Within r2SCAN+rVV10, Lu2In3P5 (P3m1) is found to have a ρ of 6.00 g cm⁻³, an energy relative to competing phases of 50 meV per atom, a cohesive energy of 4.37 eV per atom and an electronic DOS g(EF) of 0.08 per eV per atom.
alpha-elemental iron was studied in DFT-r2SCAN, where its ρ equals 7.88 g cm⁻³, its energy relative to competing phases equals 0 meV per atom, its cohesive energy equals 4.66 eV per atom and its electronic DOS g(EF) equals 0.73 per eV per atom. Measurements on it find a density of 7.86 g/cm³ (bc cubic, 293 K) and a cohesive energy of 4.31 eV per atom (sublimation energy).
Within DFT-r2SCAN, copper gold oxide (Cu₂Au₄O₃) (R3̄m) is found to have a ρ of 13.51 g cm⁻³, an energy relative to competing phases of 89 meV per atom, a cohesive energy of 3.63 eV per atom and an electronic DOS g(EF) of 0.41 per eV per atom.
intermetallic Zr₅GaBi₂ (I4/mcm) was studied in r2SCAN+rVV10, where its ρ equals 8.92 g cm⁻³, its energy relative to competing phases equals -15 meV per atom, its cohesive energy equals 5.35 eV per atom and its electronic DOS g(EF) equals 0.52 per eV per atom.
Within DFT-r2SCAN, zinc hafnium fluoride (ZnHfF₆) (R3̄) (no spin) is found to have a ρ of 5.13 g cm⁻³ and a cohesive energy of 5.15 eV per atom.
Within r2SCAN+U, magnesium chromium fluoride (MgCrF₅) (C2/c) is found to have a ρ of 3.41 g cm⁻³ and an energy relative to competing phases of 50 meV per atom.
indium aluminum niobium selenide (InAlNbSe₅) (P1) was studied in r2SCAN+rVV10, where its ρ equals 5.17 g cm⁻³, its energy relative to competing phases equals 49 meV per atom, its cohesive energy equals 4.19 eV per atom and its electronic DOS g(EF) equals 0.23 per eV per atom.
lanthanum hafnium oxide (La₂HfO₄) (Pmm2) was studied in DFT-r2SCAN, where its ρ equals 6.97 g cm⁻³, its energy relative to competing phases equals 80 meV per atom, its cohesive energy equals 7.06 eV per atom and its electronic DOS g(EF) equals 0.08 per eV per atom.
Within rev-vdW-DF2, lithium tin arsenide (LiSn₂As₂) (P3̄m1) is found to have a ρ of 5.25 g cm⁻³, an energy relative to competing phases of 31 meV per atom and an electronic DOS g(EF) of 0.33 per eV per atom.
Sn₂Sb₂O₅ (P2₁/c) was studied in r2SCAN+rVV10, where its ρ equals 6.80 g cm⁻³, its energy relative to competing phases equals 82 meV per atom, its cohesive energy equals 4.46 eV per atom and its electronic DOS g(EF) equals 0.08 per eV per atom.
scandium indium oxide (Sc₃InO₆) (Ia3̄) was studied in DFT-r2SCAN, where its ρ equals 4.70 g cm⁻³ and its cohesive energy equals 6.49 eV per atom.
Within DFT-r2SCAN, dysprosium zirconium nitride (DyZr₃N₂) (Imm2) is found to have a ρ of 7.40 g cm⁻³, an energy relative to competing phases of 74 meV per atom and an electronic DOS g(EF) of 0.47 per eV per atom.
Fe3Ge (I4/mmm) was studied in DFT-r2SCAN, where its ρ equals 8.09 g cm⁻³, its energy relative to competing phases equals 50 meV per atom, its cohesive energy equals 4.49 eV per atom and its electronic DOS g(EF) equals 0.45 per eV per atom.
copper vanadium fluoride (CuVF₃) (F4̄3m) was studied in r2SCAN+U, where its ρ equals 4.00 g cm⁻³, its energy relative to competing phases equals 309 meV per atom and its electronic DOS g(EF) equals 0.22 per eV per atom.
Within r2SCAN+rVV10, Ti3AlP4 (P-6m2) is found to have a ρ of 3.95 g cm⁻³, an energy relative to competing phases of 74 meV per atom, a cohesive energy of 5.19 eV per atom and an electronic DOS g(EF) of 0.30 per eV per atom.
Na2W4O13 (P-1) was studied in DFT-r2SCAN, where its ρ equals 6.56 g cm⁻³ and its cohesive energy equals 5.98 eV per atom.
Within DFT-r2SCAN, WGa (C2/m) is found to have a ρ of 11.53 g cm⁻³, an energy relative to competing phases of 86 meV per atom, a cohesive energy of 5.37 eV per atom and an electronic DOS g(EF) of 0.19 per eV per atom.
Within DFT-r2SCAN, Y₉Sb₇O₂₄ (R3) is found to have a ρ of 5.34 g cm⁻³, an energy relative to competing phases of 145 meV per atom and a cohesive energy of 5.80 eV per atom.
iridium tantalum oxide (IrTaO₄) (I4₁md) was studied in DFT-r2SCAN, where its ρ equals 10.66 g cm⁻³, its energy relative to competing phases equals 95 meV per atom and its cohesive energy equals 6.47 eV per atom.
Within DFT-r2SCAN, potassium titanium tantalum sulfide (K₂TiTaS₄) (P6₃/mmc) is found to have a ρ of 4.45 g cm⁻³, an energy relative to competing phases of 72 meV per atom, a cohesive energy of 4.71 eV per atom and an electronic DOS g(EF) of 0.16 per eV per atom.
Within DFT-r2SCAN, Sc3TlC (Pm-3m) is found to have a ρ of 6.25 g cm⁻³, an energy relative to competing phases of -134 meV per atom, a cohesive energy of 5.12 eV per atom and an electronic DOS g(EF) of 0.06 per eV per atom.
Th4Mn2Ni8Be3Si3As4N4 (I4/mmm) was studied in DFT-r2SCAN, where its ρ equals 8.03 g cm⁻³, its energy relative to competing phases equals 116 meV per atom, its cohesive energy equals 5.35 eV per atom and its electronic DOS g(EF) equals 0.27 per eV per atom.
NiTiSiO₅ (Pnnm) was studied in r2SCAN+U, where its ρ equals 3.69 g cm⁻³ and its energy relative to competing phases equals 29 meV per atom.
intermetallic CoNi₆ (P6̄m2) was studied in DFT-r2SCAN, where its ρ equals 8.87 g cm⁻³, its energy relative to competing phases equals 230 meV per atom, its cohesive energy equals 4.44 eV per atom and its electronic DOS g(EF) equals 1.65 per eV per atom.